Computed values

When tetragonal Hf5NbIn2 in I4/mmm is calculated with DFT-r2SCAN, the optical reflectivity R at 450 nm is 49 %, the optical reflectivity R at 550 nm is 54 %, the optical reflectivity R at 633 nm is 57 % and the optical reflectivity R at 650 nm is 57 %.
When tetragonal CeNi9Si4 in I4/mcm is calculated with DFT-r2SCAN, the optical reflectivity R at 450 nm is 45 %, the optical reflectivity R at 550 nm is 52 %, the optical reflectivity R at 633 nm is 54 % and the optical reflectivity R at 650 nm is 54 %.
When orthorhombic La4CoSnSb in Cmcm is calculated with DFT-r2SCAN, the optical reflectivity R at 450 nm is 40 %, the optical reflectivity R at 550 nm is 46 %, the optical reflectivity R at 633 nm is 44 % and the optical reflectivity R at 650 nm is 44 %.
When orthorhombic Y5ZrPt6 in Immm is calculated with DFT-r2SCAN, the optical reflectivity R at 450 nm is 35 %, the optical reflectivity R at 550 nm is 49 %, the optical reflectivity R at 633 nm is 51 % and the optical reflectivity R at 650 nm is 52 %.